crystal  symmetry  case  method  remark  isotropic hyperfine coupling constant a_iso for ¹¹⁵In [MHz]  anisotropic ¹¹⁵In hyperfine interaction constant b (A∥ = a + 2b) [MHz]
cubic In2O3  -  nitrogen–nitrogen defect pair (N_O–N_O), charge +2, spin 1, about C2 symmetry, nucleus: In with 5 O at 2.13 to 2.17 Å and 1 N at 2.43 Å, 2.43 Å from the atom with the most spin, mean of 2 alike  DD-PBE0 on HSE06 geometries  the isotropic part lacks core polarization  114  9.81
zinc-blende InP  F-43m  O on P's site next to Si on In's site, charge +1, spin 1/2, about Cs symmetry, nucleus: In with 3 P at 2.54 to 2.56 Å, with the most spin, mean of 2 alike  HSE06  this charge is never the stable one; the isotropic part lacks core polarization  916  68.2